First-principles data

Compound, Space group, Method, Bulk modulus [GPa]
rhombohedral MgIn₂Se₄ (magnesium indium selenide), R-3m, r2SCAN+rVV10, 34
hexagonal Os₅PtB₄ (osmium platinum boride), P-6m2, r2SCAN meta-GGA, 353